[r2SCAN] tetragonal B2 Fe1 W2 (P4/mbm, tetragonal): density = 14.06 g/cm³, energy above competing phases = -26 meV/atom, cohesive energy = 6.97 eV/atom, states at Fermi level = 0.35 per eV per atom
[r2SCAN+rVV10] monoclinic GaAlO3: energy above competing phases = 31 meV/atom
[r2SCAN] trigonal Au1 Rh1 Sn2 (P-3m1, trigonal): volume = 20.6 Å³/atom
[r2SCAN] tetragonal B2 C1 Co2 Gd1 (I4/mmm, tetragonal): bulk modulus = 185 GPa
[PBEsol] orthorhombic Nb2 Ti1 (Cmcm, orthorhombic), (010) surface plane: surface energy = 2.11 J/m2
[r2SCAN] rhombohedral Hf1 Mg1 O3 (R-3, rhombohedral), neutral oxygen monovacancy: change of the net moment by a vacancy = 0.00 μB
[r2SCAN] rhombohedral Hf4 N3 (R3m, rhombohedral), dilute Cu impurity: heat of solution of Cu = 1.82 eV, heat of solution of Cu at saturation = 2.03 eV, change of volume by one atom of Cu = -1.3 Å³, excess of the heat at saturation over that from the element = 0.21 eV
[r2SCAN] rhombohedral Hf3 O13 Pb4 Te1 (R3m, rhombohedral): energy of formation = -2.36 eV/atom
[r2SCAN] monoclinic Al15 Ge16 Ni1 O48 (C2, monoclinic): net moment = 0.01 μB/atom
[PBEsol] tetragonal F4 Pd1 Sr1 (I4/mcm, tetragonal): volume = 14.9 Å³/atom
[r2SCANh] cubic Hf3N4 (I-43d): energy of formation = -1.81 eV/atom
[r2SCAN+rVV10] 1T-MoS2 (P-3m1, trigonal): net moment = 0.00 μB/atom
[r2SCAN+rVV10] BaMg2Sb2 (P-3m1): density = 4.44 g/cm³, energy above competing phases = -94 meV/atom, cohesive energy = 3.25 eV/atom; vs observed: density 4.47 g/cm³ (Al2CaSi2 type, X-ray density)
[r2SCAN] monoclinic B4 Co1 Mn3 (Pm, monoclinic), (012) surface plane: surface energy = 2.12 J/m2
[PET-MAD, by classical dynamics at 300 K] SrPtIn4 (Cmcm), temperature: 800: linear thermal expansion at 300 K in dynamics under a universal potential = 19.3 10⁻⁶/K
[r2SCAN+rVV10] tetragonal Ag1 In1 Mg2 Te4 (I-42m, tetragonal): bulk modulus = 41 GPa